crystal; space group; functional; result
Ba2Au; P-3m1; r2SCAN+rVV10; "V_zz(Ba) 0.10 ×10²¹ V/m²; EFG asymmetry parameter η at the Ba site 0.00; modulus of the barium nuclear quadrupole coupling e²Qq/h 0.578 MHz; Ba NQR frequency ν_NQR (highest line) 0.289 MHz"
La6NTe5; C2/m; r2SCAN+rVV10; "V_zz(N) 1.31 ×10²¹ V/m²; EFG asymmetry parameter η at the N site 0.06; modulus of the nitrogen nuclear quadrupole coupling e²Qq/h 0.648 MHz; N NQR frequency ν_NQR (highest line) 0.496 MHz"
CeIn5Pd; P4/mmm, no. 123; r2SCAN; "V_zz(Pd) -1.97 ×10²¹ V/m²; EFG asymmetry parameter η at the Pd site 0.00; modulus of the palladium nuclear quadrupole coupling e²Qq/h 31.4 MHz; Pd NQR frequency ν_NQR (highest line) 9.42 MHz"
MgSeO3; Pnma; r2SCAN; "V_zz(Mg) -0.62 ×10²¹ V/m²; EFG asymmetry parameter η at the Mg site 0.83; modulus of the magnesium nuclear quadrupole coupling e²Qq/h 2.98 MHz; Mg NQR frequency ν_NQR (highest line) 0.809 MHz; V_zz(Se) -36.8 ×10²¹ V/m²; EFG asymmetry parameter η at the Se site 0.02"
ZnInAsSe; R3m; r2SCAN+rVV10; "V_zz(Zn) -3.07 ×10²¹ V/m²; EFG asymmetry parameter η at the Zn site 0.00; modulus of the zinc nuclear quadrupole coupling e²Qq/h 9.05 MHz; Zn NQR frequency ν_NQR (highest line) 2.71 MHz; V_zz(In) 10.2 ×10²¹ V/m²; EFG asymmetry parameter η at the In site 0.00"
Ba2LaSe4Y; P2/m, no. 10; r2SCAN+rVV10; "V_zz(La) 2.92 ×10²¹ V/m²; EFG asymmetry parameter η at the La site 0.42; modulus of the lanthanum nuclear quadrupole coupling e²Qq/h 14.6 MHz; La NQR frequency ν_NQR (highest line) 3.06 MHz; V_zz(Y) 0.91 ×10²¹ V/m²; EFG asymmetry parameter η at the Y site 0.47"
CrRhTaTi; P4mm, no. 99; r2SCAN; "V_zz(Rh) -6.40 ×10²¹ V/m²; EFG asymmetry parameter η at the Rh site 0.00"
Cu2P2Sr; P4/nmm, no. 129; r2SCAN; "V_zz(Sr) 1.35 ×10²¹ V/m²; EFG asymmetry parameter η at the Sr site 0.00; modulus of the strontium nuclear quadrupole coupling e²Qq/h 9.98 MHz; Sr NQR frequency ν_NQR (highest line) 1.66 MHz"